Computed values

compound; case; theory; remark; isotropic ¹¹B hyperfine coupling a [MHz]; axial ¹¹B hyperfine coupling b (A∥ = a + 2b) [MHz]; quadrupole coupling eQVzz/h of ¹¹B [MHz]; net spin on the atom (in its Voronoi cell) [electrons]
c-boron nitride; H at an interstitial site paired with a Mg atom occupying a B lattice site (H_i–Mg_B), charge -1, spin 1/2, about C3v symmetry, nucleus: B with 4 N at 1.51 to 1.61 Å and 1 H at 1.61 Å, 1.61 Å from the atom with the most spin, mean of 3 alike; DD-PBE0 on HSE06 geometries; this charge is never the stable one; 2.93; 2.19; -0.67; 0.003